According to r2SCAN meta-GGA, La2Mn3O9 (space group Cmmm, #65) has a ΔE_f of -2.62 eV per atom. According to r2SCAN+rVV10, Na5Mg2Mn5O14 (space group Cmcm, #63) has a ρ_calc of 3.91 g/cm3, an energy above the lowest-energy combination of other phases of 22 meV atom⁻¹ and an E_coh per atom of 4.80 eV per atom. At the DFT (PBEsol) level, NdSn5Sb4 (space group R-3m, #166) shows an atomic volume of 29.5 Å³/atom. At the r2SCAN+D4 level, (SCl2)(SF6)(Cl2)2 (space group P1, #1) shows a calculated band-gap energy of 2.05 eV.